First-principles data

compound  space group  system  theory  remark  enthalpy of formation [eV per atom]
Rh2CoBi  I4/mmm  -  vdW-DF2  doubtful: it includes the strain energy of another functional's geometry  0.36
Hf2NiSi3  Fmmm  -  MACE-MPA-0 (machine-learned potential)  -  -0.65
MgTiGa2  P4/mmm  -  PET-MAD-S 1.6 (machine-learned potential)  -  -0.34
HfTaW2C4  C2/m  -  DFT (PBEsol)  -  -0.40
SmSeF  R-3m  -  DFT (PBEsol)  -  -2.49
Ru12Al2Ga  I4/m  -  DFT (r2SCAN)  -  -0.06
SrCaBi6  Cmmm  ordered, space group Cmmm  DFT (PBEsol)  -  -0.47
NaRuO3  R-3c  -  mBEEF  not the ground state; doubtful: it includes the strain energy of another functional's geometry  -1.37
SrCa3Ge6  Pm  -  r²SCAN-L  doubtful: it includes the strain energy of another functional's geometry  -0.37
trifluorobromomethane  Cmc21  -  BEEF-vdW  -  -1.38
InAl4NAs4  Imm2  -  DFT (PBEsol)  -  -0.42
TiPdPt6  C2/m  -  MS-B86bl  doubtful: it includes the strain energy of another functional's geometry  -0.49
TiSn2SSe5  P3m1  -  rev-vdW-DF2  -  -0.62
Zr4MoGa  P4/mcc  -  DFT-LDA  doubtful: it includes the strain energy of another functional's geometry  -0.19
WCoPt2  P4/mmm  -  DFT (PBEsol)  not the ground state  -0.07
MnCu5P  P4/mmm  -  DFT (r2SCAN)  doubtful: it includes the strain energy of another functional's geometry  0.01
Pb2MgSnS4  Pmm2  -  DFT (PBEsol)  -  -0.71
CoW  Pm-3m  -  SevenNet-l3i5 (machine-learned potential)  not the ground state  0.27
V4CoNi3Si4  Pmm2  -  hybrid DFT (HSE06)  -  -0.18
C6H7ClO3  P1  -  RPA@r²SCAN  -  -0.26
MgCuGaTe3  Cm  -  hybrid DFT (HSE06)  -  -0.60
Co2WSi3  P-4m2  -  hybrid DFT (HSE06)  doubtful: it includes the strain energy of another functional's geometry  -0.20
MgHg4S2Se3  R3m  -  BLYP  doubtful: it includes the strain energy of another functional's geometry  -0.49
UCu5  F-43m  -  r²SCAN+SOC  -  0.08